Calculations on Sn2Ru in I4/mcm, No. 140 with DFT (r2SCAN) yield a density of states within about 0.2 eV of the Fermi level of 0.596 states/eV per atom.
With DFT (PBEsol), we obtain for CdPt2Ba in R-3m, No. 166 a volume of 25.2 Å³ per atom.
With DFT (r2SCAN), we obtain for Cs3LuBrCl5 in P1 a static dielectric constant of 6.6.
With DFT (r2SCAN), we obtain for Mo2ZrSiC4 in P3m1, No. 156 a density of states within about 0.2 eV of the Fermi level of 0.322 states/eV per atom.
With DFT (PBEsol), we obtain for In5CuS4Se4 in P-42m, No. 111 (remark: without LO-TO splitting) a highest zone-center phonon frequency of 312 cm⁻¹.
With PBEsol+DMFT, we obtain for In2Ni in Fm-3m, No. 225 ((001)-plane biaxial strain: +2%, cell clamped out of plane) a largest lasting moment of a d shell in the paramagnet of 0.044 μB, a largest instantaneous moment of a d shell of 0.954 μB and a mass enhancement of the quasiparticles of 1.165.
Calculations on Bi2PdSrO6 in R3, No. 146 with DFT (PBEsol) (remark: doubtful) yield a mean electronic relative permittivity of 7.960 and a long-wavelength refractive index (mean over directions) of 2.821.
Calculations on GaHf2C in P6_3/mmc, No. 194 with mBEEF yield a formation energy of -0.84 eV per atom.
Calculations on NbCa5O6 in C2/m, No. 12 with MS-PBEl yield a volume of 13.5 Å³ per atom.
Calculations on CsHO in Cmc2_1, No. 36 (under biaxial strain of -1.5% in the (001) plane) with hybrid DFT (HSE06) yield a computed band gap of 5.36 eV.
With HISS, we obtain for L12 SnPd3 in Pm-3m, No. 221 ((110)-plane biaxial strain: +3%, cell clamped out of plane) an energy relative to the unstrained cell of 31.08 meV/atom and a mean in-plane stress, positive in tension of 8.932 GPa.
Calculations on HgNa2SiS3Te in Cm, No. 8 (in the unit cell of Ag2HgSiS3Te) with DFT (PBEsol) yield a computed band gap of 0.86 eV.
Calculations on CaSiPAs in I2_12_12_1, No. 24 with r2SCANh yield a computed smallest direct gap of 2.265 eV.
Calculations on Nb4V in R-3m, No. 166 with r2SCAN+SOC yield a computed band gap of 0.00 eV.
With SevenNet-0 (machine-learned potential), we obtain for TiTaN2 in P31m, No. 157 an elastic constant C44 of 78.74 GPa, a Poisson's ratio (Hill average) of 0.367, a longitudinal speed of sound in a polycrystal of 6.113 km/s, a transverse speed of sound in a polycrystal of 2.803 km/s and an elastic Debye temperature of 422.0 K.
Calculations on GaCoRuTi in F-43m, No. 216 with SevenNet-0 (machine-learned potential) yield a volume of 13.5 Å³ per atom.